Simulation summary

- NiSi, (001) slab, ~9 Å thick, outermost Ni replaced by Pt: r²SCAN workfunction 4.93 eV
- BaCa5 in C2/m, #12, (010) slab, t_film = 12.0 Å: r²SCAN workfunction 2.88 eV
- Hf2TiC3 in I4/mmm, (001) surface, 13.5 Å film: r²SCAN+rVV10 (remark: doubtful) workfunction 4.10 eV
- PdPtSn8 in C222, #21, (100) slab, t_film = 9.6 Å: r²SCAN workfunction 4.41 eV
- Sc2InN3 in C2/m, #12, (100) slab, t_film = 9.6 Å: GGA-PBEsol workfunction 4.16 eV
- Heusler FeCo2Ge in Fm-3m, #225, (110) slab, t_film = 4.1 Å: GGA-PBE workfunction 4.58 eV
- Ge3C in P6_3mc, #186, (10-10) slab, t_film = 15.6 Å: LDA workfunction 4.89 eV
- MnP-type RhGe, (100) slab, t_film = 8.6 Å: GGA-PBEsol workfunction 4.68 eV